Computed values

Compound  Space group  Case  Theory  Result
V4Se7S  P3m1  no spin  r²SCAN+D3(BJ)  D(E) averaged from about 0.4 eV below to about 0.4 eV above E_F 0.641 states/eV per atom; ΔE with respect to the FM-initialized state 143.6 meV per V atom
WSi7C8  P3m1  -  GFN1-xTB (tight binding)  D(E) averaged from about 0.4 eV below to about 0.4 eV above E_F 0.149 states/eV per atom
Mo5 S6  P-31c  -  r²SCAN  D(E) averaged from about 0.4 eV below to about 0.4 eV above E_F 0.628 states/eV per atom
Ga3PAs2  C2/c  -  r²SCAN  D(E) averaged from about 0.4 eV below to about 0.4 eV above E_F 0.443 states/eV per atom